Se₂S (C2); DFT-r2SCAN; E_f 0.02 eV atom⁻¹
YRuBeB (Pna2₁); DFT-r2SCAN; cell volume per atom 13.3 A^3/atom